Task: estimate the PBEsol result for orthorhombic HgCd2S3 in Imm2.
Answer: V/N 25.0 Å³/atom

Task: estimate the PBEsol result for Ga3Al4Sb7 in I-4m2.
Answer: CBM effective mass 0.06 m_e

Task: estimate the PBEsol result for rhombohedral VInO2 in R-3m (sheared by +4.5% between the [0001] and [1-100] axes).
Answer: total magnetic moment per atom 0.42 μB per atom

Task: estimate the r2SCAN+D4 result for triclinic Cu2TlCsBr3Cl in P1 (under biaxial strain of +2.4% in the (001) plane, other dimensions fixed).
Answer: orientationally averaged electronic relative permittivity εr,∞ 3.269 and long-wavelength index of refraction (isotropic average) 1.808

Task: estimate the r²SCAN result for Be3Hg2Se3Te2 in Cm.
Answer: enthalpy of formation -0.46 eV per atom

Q: What does HSE06 give for NbPtCu2 in P4/mmm?
A: The enthalpy of formation is -0.02 eV per atom.

Task: estimate the HSE06+D3 result for monoclinic AlBr2 in C2/m (same cell size and shape as GaBr2).
Answer: computed Eg 3.67 eV

Q: What does r²SCAN give for cubic GaTlCs2Cl6 in Fm-3m?
A: The lowest optical phonon frequency at Γ (imaginary shown as negative) is 13.27 cm-1.